Calculated properties

Within r2SCAN+rVV10, a Cl atom (bonded to 3 Rh of the surface) of reacted HCl (split into Cl (on Rh) and H (on Rh)) on clean Rh(111) surface (adsorbed at a surface density of 1.01 × 10¹⁴ per cm²) (remark: other products may be lower) is found to have a shortest Cl(adsorbate)–Rh(surface) bond length of 2.41 angstrom, a longest Cl–Rh bond length to the surface of 2.42 angstrom and a height above the topmost non-hydrogen atom of the adsorbate-free surface of 1.9 angstrom.